With DFT-PBEsol, we obtain for Al$_{3}$CuRu$_{2}$ (space group Cmmm) (at 7.5 gigapascals) a DOS within ~0.2 eV of E$_{F}$ of 0.302 states/eV per atom.
Calculations on VNb2W3 (space group P4/mmm) with PBEsol+SOC yield a DOS within ~0.2 eV of E$_{F}$ of 0.706 states/eV per atom.
With DFT-HSE06, we obtain for BaInPtZn (space group R3m) a DOS within ~0.2 eV of E$_{F}$ of 0.399 states/eV per atom and an average electron speed at the Fermi level of 5.626 10⁵ m/s.
Calculations on WMoSi2 (space group Imm2) (on the lattice of WTiSi2) with vdW-DF-cx yield a DOS within ~0.2 eV of E$_{F}$ of 0.792 states/eV per atom and an average electron speed at the Fermi level of 4.795 10⁵ m/s.